First-principles data

GGA-PBEsol run on MgCrFe2B4 (Pmmm), (001) surface finished: work function = 3.47 eV
r²SCAN run on tetragonal Au2O4Sr (I41/a), (1 2 1) slab finished: work function = 5.55 eV
r²SCAN run on orthorhombic B2SiW2 (Cmmm), (0 1 0) slab finished: work function = 4.49 eV
r²SCAN run on Ca5CuPb3 (P63/mcm), (10-11) surface finished: work function = 2.94 eV